crystal  space group  case  theory  remark  result
Ag  Fm-3m  interstitial F at the intrinsic stacking fault on (111), relative to its lowest site in the bulk  PBEsol on rescaled r2SCAN geometries (VASP)  not checked against measurements  site energy (0.0 Å from the fault's middle, beside 6 Ag) -0.160 eV
SiC (silicon carbide)  F-43m  Ga_Si at the (111) intrinsic stacking fault, charge -1, relative to its site in the bulk on the polar fault's lower-energy side  PBEsol on rescaled r2SCAN geometries (VASP)  not checked against measurements; uncertain by about 0.01 eV from the potential step across the fault  site energy (0.3 Å from the fault's middle towards the cation face, in hexagonal stacking) 0.082 eV; site energy (2.2 Å from the fault's middle towards the anion face, in hexagonal stacking) -0.028 eV